formula	symmetry	system	theory	remark	result
ZrPt4S5Se5	Cm	sheet, 1 layer	rVV10	-	CBM effective mass 0.56 m_0
tetragonal intermetallic VCr₄Al	P4/mmm, no. 123	(101)-oriented surface, 8.2 Å film	r2SCAN	doubtful: the run may have ended in a false, metastable or unconverged electronic or spin state	vacuum work function 4.03 eV
FeRh4Si2	R-3m	-	r2SCAN	-	magnetic moment 0.60 μB per atom
tetragonal intermetallic RuCoCu₂	P4/mmm, no. 123	(110)-oriented surface, 7.1 Å film	PBEsol+DMFT	-	largest lasting magnetic moment of any d shell in the paramagnetic regime 1.622 Bohr magnetons; largest instantaneous d-shell magnetic moment 1.850 Bohr magnetons; quasiparticle mass renormalization 3.040